| formula | symmetry | functional | remark | maximum zone-center phonon frequency (no LO-TO splitting) [cm-1] |
|---|---|---|---|---|
| SrPdP | No. 109 | GGA-PBEsol | without LO-TO splitting | 314 |